Simulation summary

ZrTi2Sn2Se10 in #12, ultrathin sheet, 2 layers by r²SCAN+D3(BJ) -> mean distance to the nearest neighbour 2.608 Å, height between the outermost atoms 9.423 Å, mean spacing of the layers 6.175 Å
ScHf3Zn8 in #156, neutral interstitial C (C_i), 36-atom cell by N12 -> density of states within about 0.4 eV of the Fermi level 0.775 states/eV per atom